Computed values

Calculations on an ordered monolayer of the thiol C11H24OS (R-SH → RS* + ½ H2, R = 11-hydroxyundecyl) on bare W(110) substrate (4.72 molecules per nm², 1 per cell) with optB88-vdW on rev-vdW-DF2 geometries (remark: this kind of calculation missed its lab check; such changes were mostly too negative; noisy by about 0.05 eV) yield a work function change upon coating of -2.93 eV.
Calculations on an ordered monolayer of the carboxylic acid C7H6O2 (R-COOH → RCOO* + H*, R = phenyl, H* on a surface anion) on adsorbate-free monoclinic HfO<sub>2</sub>(001) surface (3.79 molecules per nm², 2 per cell) with optB88-vdW on rev-vdW-DF2 geometries (remark: this kind of calculation missed its lab check; such changes were mostly too negative; includes a rearrangement of the surface) yield a change in work function after coating, taken as the vacuum-level step with band bending neglected of -2.30 eV.
With optB88-vdW on rev-vdW-DF2 geometries, we obtain for an ordered monolayer of the thiol C12H10S (R-SH → RS* + H*, R = biphenyl-4-yl, H* on a surface anion) on anatase-type TiO<sub>2</sub> with a clean exposed (101) plane (2.58 molecules per nm², 1 per cell) (remark: this kind of calculation missed its lab check; such changes were mostly too negative) a change in work function after coating, taken as the vacuum-level step with band bending neglected of -0.42 eV.
Calculations on an ordered monolayer of the thiol C18H38S (R-SH → RS* + ½ H2, R = octadecyl) on bare Cu(100) substrate (5.26 molecules per nm², 2 per cell) with optB88-vdW on rev-vdW-DF2 geometries (remark: this kind of calculation missed its lab check; without the metal adatoms that real thiolates bind; such changes were mostly too negative; noisy by about 0.05 eV) yield a work function change upon coating of -1.80 eV.
Calculations on an ordered monolayer of the thiol C11H22S (R-SH → RS* + ½ H2, R = undec-10-enyl) on bare Mo(110) substrate (4.09 molecules per nm², 2 per cell) with BEEF-vdW on rev-vdW-DF2 geometries (remark: this kind of calculation missed its lab check; such changes were mostly too negative) yield a work function change upon coating of -1.53 eV.
Calculations on an ordered monolayer of the carboxylic acid C9H18O2 (R-COOH → RCOO* + H*, R = octyl, H* on a surface anion) on bare α-Al2O3(0001) (3.41 molecules per nm², 2 per cell) with rev-vdW-DF2 (remark: this kind of calculation missed its lab check; such changes were mostly too negative) yield a change in work function after coating, taken as the vacuum-level step with band bending neglected of -0.78 eV.
With rev-vdW-DF2, we obtain for an ordered monolayer of the phosphonic acid C10H6F17O3P (R-PO(OH)2 → RPO3H* + ½ H2, R = 1H,1H,2H,2H-perfluorodecyl) on bare (100) surface of TiN (3.74 molecules per nm², 2 per cell) (remark: this kind of calculation missed its lab check; such changes were mostly too negative) a work function change upon coating of 1.65 eV.